Simulation summary

We ran PBEsol on LiMn$_2$O$_3$ [C2/c, #15] ((100)-plane biaxial strain: +1%) (remark: not the ground state) and found that its D(E) averaged from about 0.4 eV below to about 0.4 eV above E$_F$ is 0.367 states/eV per atom, its spin polarisation in the vicinity of the Fermi level is -13.33 %, its maximum atom-resolved spin moment is 3.603 μ_B, its strain energy E$_s$ is 1.750 meV/atom and its average of the two in-plane principal stresses (tension taken as positive) is 2.949 GPa.